Calculated properties

Task: estimate the r²SCAN, from the Fermi surface result for Hf2WOs (Fm-3m).
Answer: mean plasma frequency 6.98 eV

Task: estimate the strained cells' stresses (r²SCAN+rVV10) result for TiCu2Se3 (C222, orthorhombic) (temperature: 600, bands: hse06, carriers: holes, doping: 19).
Answer: longitudinal modulus, as AMSET was given it 52 GPa

Q: What does r²SCAN give for WBeN2 (R3m, rhombohedral)?
A: The density is 10.34 g/cm³, the energy above competing phases is -89 meV/atom and the cohesive energy is 6.25 eV/atom.

Task: estimate the DD-r²SCANH with spin-orbit coupling result for Pt3Mg2O8 (R-3m, rhombohedral).
Answer: excess of the least direct gap over the band gap by DD-r2SCANH 0.05 eV

Q: What does r²SCAN+D4 give for the (0001) surface plane of GeBr2 (R-3m, rhombohedral)?
A: The surface energy is 0.1 J/m².

Q: What does time-dependent LDA give for VS2 (I-42d, tetragonal)?
A: The main peak of electron energy loss by TDDFT is 20.3 eV.

Q: What does r²SCAN give for SrSb4Te6I2 (C2221)?
A: The density is 5.16 g/cm³, the energy above competing phases is 78 meV/atom and the cohesive energy is 2.63 eV/atom.

Q: What does r²SCAN give for SnBi2S4 (Pnma, orthorhombic)?
A: The volume is 26 Å³ per atom.